DFT results

HSE06 on r2SCAN geometries predicts that a Zn atom (bonded to 5 O; to 4 O without the defect; 2.81 Å from the defect) at an O vacancy holding two H (charge +2; as one H on metal and a hydroxyl; the missing O was bonded to 3 In and 1 Zn; nearest metals In at 2.0 Å, In at 2.3 Å, In at 2.4 Å, Zn at 2.4 Å and Zn at 3.0 Å) in glassy InGaZnO₄ (remark: such values missed their lab check; a learned potential made the glass) has a QCC C_Q for Zn-67 of 30.9 MHz. ωB97M-V//ωB97X-D3(BJ) predicts that the gas-phase dissociation ZnHPh → ZnH + Ph (remark: not checked against measurements) has a bond cleavage energy at 0 K of 3.53 eV. RPBE//rev-vdW-DF2 predicts that SiCl2OC(CH3)(CHC(CH3)(O)) adsorbed on Si-terminated NiSi2(111) (remark: the same calculation in rev-vdW-DF2 missed its lab check) has a formation energy with respect to gaseous CH₄, H₂O, SiH₄, HCl and H₂ of 4.10 eV. PBEsol on r2SCAN geometries predicts that amorphous WN with one added Bi atom (inserted into the largest voids, then relaxed, average over sites) (remark: the same calculation in r2SCAN missed its lab check; a learned potential made the glass; some hops end in hardly any well; other atoms move most in some hops; the glass settled further at some sites; single hops understate the barrier to diffusion) has a migration barrier of the lowest-energy single hop, relative to its starting site of 2.69 eV and a saddle-point solution energy of the lowest-barrier hop vs. bulk Bi of 4.22 eV.